Formula; Space group; System; Functional; Result
Ta2AsP; Imm2; (010) surface, 5.1 Å film; PBE; "mean distance to the nearest neighbour 2.504 Å; distance between the film's outermost nuclei 3.686 Å; shortest distance between two atoms 2.443 Å"
ScCu₂N₂I; P-6m2; (11-20) slab, 8.1 Å thick film; r2SCAN; computed band gap 0.00 eV